formula & symmetry & method & remark & result \\
\hline
AuInSn & P4/nmm & PET-OMAD-S (machine-learned potential) & - & bulk modulus B 66 GPa \\
NiTiSi4 & R-3m, rhombohedral & HSE06 & - & bulk modulus B 147 GPa \\
Pt2TaS3Te3 & Cm, monoclinic & rVV10 & - & bulk modulus B 44 GPa \\
Pt2HfSe4Te2 & P-3m1, trigonal & r²SCAN & doubtful: it includes the strain energy of another functional's geometry & E_f -0.79 eV/atom \\